First-principles data

Compound, System, Functional, Remark, Shortest O–Zr bond length [Å], Distance from O to its farthest bonded Zr neighbor [Å], Surface–adsorbate O–Hf bond length [Å]
bare monoclinic ZrO2(-111), "surface O atom (bonded to 3 Zr, and to Hf of the adsorbate; 0.5 Å below the adsorbate-free surface's top heavy atom; one of 2 alike) beside the adsorbed product of the step Hf(NMe2)4 → Hf(NMe2)3* + NMe2*, coverage 0.75 per nm²", r2SCAN+rVV10, the product may have lower forms, 2.22, 2.39, 2.27